Computed values

compound & space group & case & theory & remark & result \\
\hline
CaNiIn$_4$ & Cmcm, No. 63 & - & HSE06 & not checked against measurements & Fermi surface area summed over both spins 19.2 Å⁻²; mean Fermi velocity 10.0 ×10⁵ m/s; density of states at the Fermi level 0.290 states/(eV atom) \\
bare a-Al$_2$O$_3$ surface & - & surface Al atom (bonded to 4 O, and to Cl of the adsorbate; 1.0 Å below the adsorbate-free surface's top heavy atom) beside intact adsorbed BCl3, surface concentration Γ = 0.90 nm⁻² & r2SCAN+rVV10 & one small patch, and a learned potential made the glass; at best metastable, as a reacted form is lower; a bond of the surface opens & shortest bond length Al-O 1.77 Å; longest bond length Al-O 1.91 Å; bond length Al-Cl (to the adsorbate) 2.40 Å \\
non-crystalline In$_2$O$_3$ & - & In atom (bonded to 4 O at 1.99 to 2.15 Å), quenched sample no. 7, free of defects & HSE06 on r2SCAN geometries & such values missed their lab check, which had only other elements; a learned potential made the glass & quadrupole coupling C_Q of ¹¹⁵In 314 MHz \\
reaction CHCCHC* → 2 CHC* on Ni/Si-terminated NiSi(010) (axes b < a < c) & - & - & rev-vdW-DF2 & not checked against measurements; the surface itself rearranges & reaction energy (each species adsorbed separately) 0.34 eV \\
bare TiN(100) & - & one impact of a neutral 5 eV Cl atom, incident along the normal, aimed at a point 0.1 Å from the highest Ti atom, on a line that passes 0.10 Å from Ti 0.2 Å below the top and 0.10 Å from N 2.2 Å below the top, slab at 0 K, depths below the host's highest atom, negative above it & r2SCAN molecular dynamics & the total energy wasn't well conserved; one trajectory, not a mean & gain in potential energy (at 1.3 fs) -2.80 eV; gain in potential energy (at 10.8 fs) -3.52 eV; gain in potential energy (at 20 fs) -3.64 eV; gain in potential energy (at 31.2 fs) 3.21 eV; gain in potential energy (at 39.2 fs) -1.14 eV; gain in potential energy (at 57 fs) 1.64 eV \\
gaseous LaCl2(OSiMe3) & - & name: dichloro(trimethylsiloxo)lanthanum & ωB97M-V//ωB97X-D3(BJ) & not checked against measurements & vertical ionization energy 10.06 eV; adiabatic ionization energy 8.97 eV; vertical electron affinity 0.93 eV; adiabatic electron affinity 1.06 eV; anion vertical detachment energy 1.23 eV \\
diamond (C) & - & Mg-O pair (Mg$_{C}$–O$_{C}$), charge -1, spin 1/2, about Cs symmetry, nucleus: O with 2 C at 1.42 Å and 1 Mg at 1.75 Å, part of the defect, 2.06 Å from the atom with the most spin & HSE06 & - & isotropic ¹⁷O hyperfine coupling a -193 MHz; axial ¹⁷O hyperfine coupling b (A∥ = a + 2b) -13.0 MHz; quadrupole coupling eQVzz/h of ¹⁷O -12.5 MHz; field-gradient asymmetry η 0.65; net spin on the atom (in its Voronoi cell) 0.090 electrons; net s spin on the atom (in its PAW sphere) 0.020 electrons \\
the aqueous equilibrium [Ru(H2PO4)2(H2O)4]⁺ + H2PO4⁻ ⇌ [Ru(H2PO4)3(H2O)3] + H2O & - & ligand, in any protonation state: phosphate & ωB97M-V/SMD//B3LYP-D4 with 12 explicit outer waters & this method missed its lab check; the method's mean absolute error on like measurements is 2.5 log units & log10 of the binding constant at 25 °C -1.8; standard Gibbs energy of reaction at 25 °C 10.3 kJ/mol \\
an SnS-type monolayer of PbSnSe2 (Sn and Se above, Pb and Se below) & - & in a form with no polar shift, on its own relaxed lattice & r2SCAN & not checked against measurements & energy relative to the polar form 23.18 meV per 4-atom cell \\
the gas-phase addition MoOF4 + N2H4 → Mo(NH2NH)(OH)F4 & - & - & PW6B95-D3(BJ)//ωB97X-D3(BJ) & not checked against measurements & reaction enthalpy at 298 K -17.5 kJ/mol \\
bare (110)-oriented tantalum surface & - & C atom (in C2H5Al; bonded to 3 H and Al) of reacted AlMe3 (split into C2H5Al (on Ta), H (on Ta) and CH3 (on Ta)), surface concentration Γ = 0.81 nm⁻² & RPBE ΔSCF on r2SCAN+rVV10 geometries & not checked against measurements; other products may be lower; a charge-transfer final state, so the main line may lie higher & core-level C 1s binding-energy shift (relative to C bonded to 3 H and Al in gaseous AlMe3, after adding the adsorbate-free surface's work function) -1.17 eV \\
amorphous Ga-Zn-O with Ga:Zn = 2:1 & - & H atom (of a hydroxyl; nearest O at 0.992 and 1.64 Å; its O has Ga at 1.92 Å (which has 4 O), Zn at 2.04 Å (4 O), Zn at 2.43 Å (5 O)) at interstitial H (charge -1; as a hydroxyl; nearest metals Zn at 2.3 Å, Ga at 2.4 Å, Ga at 2.5 Å, Ga at 2.7 Å and Ga at 2.8 Å) & r2SCAN & such values missed their lab check, which had only other elements; a learned potential made the glass; metals trap two of the electrons; includes a lasting rearrangement of the glass & quadrupole coupling C_Q of ²H 0.207 MHz; field-gradient asymmetry η 0.13 \\
elementary step CH$_3$C(CH$_2$)$_2$NH$_2$* + * → CH$_3$C(CH)(CH$_2$)NH$_2$* + H* on Pt(111) & - & - & harmonic transition-state theory on RPBE//rev-vdW-DF2 & - & log10 of the forward rate constant in s⁻¹ (200 °C) -0.7; log10 of the forward rate constant in s⁻¹ (300 °C) 1.7; log10 of the forward rate constant in s⁻¹ (400 °C) 3.4; log10 of the backward rate constant in s⁻¹ (300 °C, per site at unit coverages) 7.4 \\
MoSi2 & I4/mmm & Pd migration by the vacancy mechanism, on Si's site, paired with a vacancy of Si, rich limits set by the pure elements or spontaneous vacancies, ignoring other compounds & r2SCAN & this method missed its lab check; may not be converged with the cell's size; an upper bound; diffusion in real samples may be far faster & activation energy of diffusion with equilibrium vacancies (Mo-rich) 2.60 eV; activation energy of diffusion with equilibrium vacancies (Si-rich) 3.30 eV \\
Mg at the Cu(111)/N-terminated wurtzite AlN(000-1) coincidence interface & - & one solute atom per 0.72 nm², with AlN strained -2.2% and -2.2% to fit a 13:9 surface-cell match at 13.9° rotation & r2SCAN & not checked against measurements; an idealized interface, with no sites tried inside the AlN; the cell's two interfaces act on each other across the thin layer; the fracture surfaces are metastable; the conductor would break within itself first & free-surface segregation energy from a substitutional site in bulk Cu (negative if bound) (solute on the Cu fracture surface) -1.07 eV \\
neutral Si–O bond hydrolysis in Si(OSiH$_3$)(OH)$_2$–OSiH$_3$ (SiO$_2$ cluster model) in water & - & in neat water with 6 additional explicit waters, associative route & PBE0-D3(BJ)/SMD//B3LYP-D4 & this method missed its lab check; the change with temperature is unreliable & log10 of the Eyring rate per bond in s⁻¹ (80 °C, in pure water) 0.2; log10 of the Eyring rate per bond in s⁻¹ (160 °C, in pure water) 0.5 \\